First-principles data

MoFe2Pt [I-4m2] by TASK (remark: doubtful) -> total magnetic moment per atom 0.98 μB per atom
K2MnGeF6 [R-3], -2% biaxial strain in the (0001) plane by DFT-PBEsol -> total magnetic moment per atom 0.50 μB per atom
GdAlH6 [R-3m] by HSEsol -> total magnetic moment per atom 0.88 μB per atom
VAg3 [Pm-3m] by r²SCAN+rVV10 -> total magnetic moment per atom 0.94 μB per atom
MgCo2 [Fd-3m], spins tetrahedral by DFT-PBEsol -> total magnetic moment per atom 0.00 μB per atom
Pt2Re2Se5Te3 [P3m1] by rev-vdW-DF2 -> total magnetic moment per atom 0.03 μB per atom
Na2MnSnSe4 [I-4], +2.4% uniaxial strain along [001] by DFT-PBEsol -> total magnetic moment per atom 0.00 μB per atom
FeTe [Fm-3m] by AM05 (remark: not the ground state) -> total magnetic moment per atom 1.25 μB per atom